Computed values

According to TPSS, the (11$\bar{2}$0) face of Al$_2$BP$_2$As (No. 156) (3.7-Å-thick slab) has an ionisation energy of 5.63 eV.
According to PET-OMat-S (machine-learned potential), the (100) surface of IrGe (Pnma) (13.9 Å film) has a specific surface energy of 1.91 J/m².
At the HSE06 hybrid DFT level, Ra$_2$TeH$_2$ (No. 139) shows an a-axis length of 4.499 Å, a c of 14.46 Å, a crystallographic density D$_x$ of 6.600 g cm⁻³, an average nearest-neighbor distance of 2.957 Å and a smallest interatomic separation of 2.753 Å.
According to HSE06 hybrid DFT, the (010) surface of Zr3TiO8 (Cmmm) (10.2 Å film) has an electron affinity (EA) of 4.44 eV.
At the HSE06 hybrid DFT level, the (110) face of Ta$_2$Pd$_3$ (No. 139) (6.0-Å-thick slab) (remark: doubtful: it includes the strain energy of another functional's geometry) shows a specific surface energy of 2.18 J/m².
According to DFT (PBEsol), FeCoPt2 (Cm) has a smallest interatomic separation of 2.527 Å.
At the HSE06 hybrid DFT level, the (001) face of VGe$_2$O$_6$ (No. 15) (5.2-Å-thick slab) shows a calculated E$_{gap}$ of 0.86 eV.
According to HSE06 hybrid DFT, the (11-20) surface of K3LaBr6 (R-3) (4.1 Å film) has a specific surface energy of 0.22 J/m².
According to r²SCAN+SOC, a neutral Ta interstitial in Ba3Sc2TaO9 (P-3m1) (30-atom cell, from the pure elements) has an E$_{form}$ of 1.16 eV.
At the DFT (PBEsol) level, a substitutional vanadium impurity at the hafnium site in a sheet of TaHfS₂Se₂ (1 in every 6 substituted) (remark: doubtful) shows a workfunction of 5.01 eV.
According to OFR2, Ag$_3$Cu (No. 129) has a DOS within ~0.4 eV of E$_F$ of 0.289 states/eV per atom.
At the vdW-DF-cx level, SrCaZn2O4 (Pmn21) (remark: doubtful: it includes the strain energy of another functional's geometry) shows a formation enthalpy of -2.39 eV atom⁻¹.
At the PBE0 level, Fe$_\text{Ir}$ in IrTe$_6$I$_3$ (No. 167) (1/4 substitution) (remark: doubtful: the step to a band edge, which was taken from another method's bands, may not hold here) shows a calculated largest spacing between adjacent energy levels near the Fermi level of 2.218 eV and a calculated energy of the lowest unoccupied state relative to the highest occupied state of 2.218 eV.
At the OFR2 level, As$_\text{O}$ in cubic BaZrO$_3$ (1/24 substitution) shows a total spin moment m$_s$ of the cell of 1 μ_B and a max. atomic spin moment m$_s$ of 0.321 μ_B.
At the rev-vdW-DF2 level, Mo$_3$VSe$_5$Te$_3$ (No. 6) shows a formation enthalpy of -0.51 eV atom⁻¹.
According to LAK, Ga$_2$GeO$_5$ (No. 58) has a calculated E$_{gap}$ of 3.33 eV.